Calculated properties

With r2SCAN+rVV10, we obtain for R3c LiTaO3 with a 180° domain wall on (10-10) (X DW, -1% biaxial strain ⊥ Ps) a DW width 2ξ from tanh fit of 2.0 angstrom. Calculations on the head-to-tail 90° domain wall on (101) in tetragonal PbTiO3 with DFT (PBEsol) (remark: the same calculation in r2SCAN+rVV10 missed its lab check) yield a DW width 2ξ from tanh fit of 3.1 angstrom. With DFT (PBEsol), we obtain for the 180° domain wall on (11-20) in R3c LiNbO3 (the Y wall, at +2% biaxial strain across the polar axis) a DW width 2ξ from tanh fit of 2.6 angstrom. Calculations on the 180° ferroelectric domain wall on (110) in tetragonal KNbO3 (equibiaxial strain of -1% transverse to the polar axis) with DFT (PBEsol) (remark: the same calculation in r2SCAN+rVV10 missed its lab check) yield a DW width 2ξ from tanh fit of 3.0 angstrom. Calculations on the 180° domain wall on (100) in tetragonal BaTiO3 (at -2% biaxial strain across the polar axis) with r2SCAN meta-GGA (remark: the same calculation in r2SCAN+rVV10 missed its lab check) yield a DW width 2ξ from tanh fit of 2.2 angstrom.